Computed values

At the RPA@PBEsol//r2SCAN+rVV10 level, H2S adsorbed on amorphous SiO2 with 4.1 F per nm² (coverage 0.69 per nm², intact) (remark: not checked against measurements; one small patch, and a learned potential made the glass; the surface is metastable, as it has a lower form) shows an adsorption energy, negative when adsorption is favourable of -0.19 eV.
At the HSE06-D3//r2SCAN+rVV10 level, N2O adsorbate on Si(111) with a complete Si–CH3 termination layer (coverage 0.87 per nm², intact) (remark: not checked against measurements; at best metastable, as a reacted form is lower in r2SCAN+rVV10) shows an adsorption energy, negative when adsorption is favourable of -0.14 eV.